r2SCAN run on MnFeSi2 (P4/mmm, No. 123) finished: EFG Vzz (Si) = 0.00 ×10²¹ V/m²
r2SCAN run on PdPtAuZn (P4mm, No. 99) finished: EFG Vzz (Pd) = 2.13 ×10²¹ V/m², EFG asymmetry parameter η at the Pd site = 0.00, absolute value of eQV_zz/h at the palladium nucleus = 34.0 MHz, Pd NQR frequency ν_NQR (highest line) = 10.2 MHz, EFG Vzz (Zn) = -0.91 ×10²¹ V/m², EFG asymmetry parameter η at the Zn site = 0.00
r2SCAN run on Sc5Ga (Cmmm, No. 65) finished: EFG Vzz (Ga) = 1.77 ×10²¹ V/m², EFG asymmetry parameter η at the Ga site = 0.83, absolute value of eQV_zz/h at the gallium nucleus = 7.31 MHz, Ga NQR frequency ν_NQR (highest line) = 4.05 MHz
r2SCAN run on YAuZn2Al (Imm2, No. 44) finished: EFG Vzz (Y) = 5.29 ×10²¹ V/m², EFG asymmetry parameter η at the Y site = 0.06, EFG Vzz (Al) = -0.99 ×10²¹ V/m², EFG asymmetry parameter η at the Al site = 0.51, absolute value of eQV_zz/h at the aluminum nucleus = 3.52 MHz, Al NQR frequency ν_NQR (highest line) = 1.01 MHz
r2SCAN run on ScFeRh2 (P4/mmm, No. 123) finished: EFG Vzz (Sc) = 0.27 ×10²¹ V/m², EFG asymmetry parameter η at the Sc site = 0.00, absolute value of eQV_zz/h at the scandium nucleus = 1.44 MHz, Sc NQR frequency ν_NQR (highest line) = 0.308 MHz, EFG Vzz (Fe) = -1.61 ×10²¹ V/m², EFG asymmetry parameter η at the Fe site = 0.00
r2SCAN+rVV10 run on KSeCN (P21/c, No. 14) finished: EFG Vzz (K) = -1.10 ×10²¹ V/m², EFG asymmetry parameter η at the K site = 0.66, absolute value of eQV_zz/h at the potassium nucleus = 1.60 MHz, K NQR frequency ν_NQR (highest line) = 0.855 MHz, EFG Vzz (C) = -3.46 ×10²¹ V/m², EFG asymmetry parameter η at the C site = 0.05
r2SCAN run on BaPt3Si (P4mm, No. 99) finished: EFG Vzz (Ba) = -4.24 ×10²¹ V/m², EFG asymmetry parameter η at the Ba site = 0.00, absolute value of eQV_zz/h at the barium nucleus = 24.2 MHz, Ba NQR frequency ν_NQR (highest line) = 12.1 MHz, EFG Vzz (Si) = -2.03 ×10²¹ V/m², EFG asymmetry parameter η at the Si site = 0.00
r2SCAN run on Sr5Ag2F12 (C2/m) finished: EFG Vzz (Ag) = -5.02 ×10²¹ V/m², EFG asymmetry parameter η at the Ag site = 0.99